First-principles data

r2SCAN run on Cs4CdZnPb2 (C2/m, monoclinic), neutral Vac_Zn, 32-site supercell finished: net spin magnetic moment per cell = 0.000 μ_B, largest single-site spin moment (m_max) = 0.000 μ_B
optB88-vdW run on FeSi2 (Cmce), Be substituting for Si (site 1 of 2), 6.25% Be (remark: doubtful: the moment doesn't fit the electron count, so bands are partly filled on this k-mesh) finished: net spin magnetic moment per cell = 1.715 μ_B, largest single-site spin moment (m_max) = 0.553 μ_B
r²SCAN+rVV10 run on CaMnF6 (P312), Sr substituting for Ca, 1 in 6 finished: net spin magnetic moment per cell = 18 μ_B, largest single-site spin moment (m_max) = 2.560 μ_B
r²SCAN+rVV10 run on CuAu-ordered CuInS2, Pd_In, 1 of 8 replaced (remark: doubtful: the moment doesn't fit the electron count, so bands are partly filled on this k-mesh) finished: net spin magnetic moment per cell = 1.889 μ_B, largest single-site spin moment (m_max) = 0.628 μ_B
PBEsol run on SiO2 (Ibam, orthorhombic), Ag_Si (site 1 of 2), 1 of 18 replaced finished: net spin magnetic moment per cell = 1 μ_B, largest single-site spin moment (m_max) = 0.150 μ_B
PBEsol run on Ba2SrHf2O7 (I4/mmm, tetragonal), neutral Vac_Ba, 24-site supercell finished: net spin magnetic moment per cell = 2 μ_B, largest single-site spin moment (m_max) = 0.282 μ_B
PBEsol run on CdAs2 (I4122, tetragonal), Mn_Cd, 1 of 16 replaced finished: net spin magnetic moment per cell = 5 μ_B, largest single-site spin moment (m_max) = 4.189 μ_B
r²SCAN+rVV10 run on W2MoS5Te (P3m1, trigonal), neutral Vac_Mo, 36-site supercell (remark: doubtful: the moment doesn't fit the electron count, so bands are partly filled on this k-mesh) finished: net spin magnetic moment per cell = 2.75 μ_B, largest single-site spin moment (m_max) = 0.236 μ_B
LDA run on In8Te2Se3S3 (Pm, monoclinic), neutral In_Te (site 2 of 2), 32-site supercell (remark: doubtful) finished: net spin magnetic moment per cell = 0.254 μ_B, largest single-site spin moment (m_max) = 0.018 μ_B
PBEsol run on Ba4GaTaO8 (Cmmm, orthorhombic), Rb_Ba (site 1 of 2), 25% Rb substitution finished: net spin magnetic moment per cell = 1 μ_B, largest single-site spin moment (m_max) = 0.285 μ_B
PBEsol run on TiIn7As5Sb3 (Cm, monoclinic), pair in the middle configuration (remark: doubtful: the moment doesn't fit the electron count, so bands are partly filled on this k-mesh) finished: net spin magnetic moment per cell = 1.778 μ_B, largest single-site spin moment (m_max) = 0.672 μ_B
mBEEF run on Li2MnTeO6 (C2, monoclinic), neutral Li_i, 30-site supercell finished: net spin magnetic moment per cell = 8 μ_B, largest single-site spin moment (m_max) = 2.627 μ_B
r2SCAN run on chalcopyrite CuBSe2 (I-42d), Bi substituting for Se, 5% Bi finished: net spin magnetic moment per cell = 1 μ_B, largest single-site spin moment (m_max) = 0.126 μ_B
r²SCAN+rVV10 run on In4Al4P7As (P2, monoclinic), Sn_P (site 3 of 5), 1 of 14 replaced (remark: doubtful) finished: net spin magnetic moment per cell = 0.325 μ_B, largest single-site spin moment (m_max) = 0.115 μ_B
WC run on CoFCl, neutral Vac_Cl in a sheet, 36-site supercell finished: net spin magnetic moment per cell = 35 μ_B, largest single-site spin moment (m_max) = 2.470 μ_B
PBEsol+SOC run on Cs2BaThS4 (P2/m, monoclinic), As_S (next to 1 Th), 25% As substitution (remark: doubtful: the moment doesn't fit the electron count, so bands are partly filled on this k-mesh) finished: net spin magnetic moment per cell = 0.584 μ_B, largest single-site spin moment (m_max) = 0.191 μ_B, largest orbital moment magnitude on any atom = 0.024 μ_B